- Cs3AgF4 (Immm): r2SCAN meta-GGA atomic volume 24.3 Å³/atom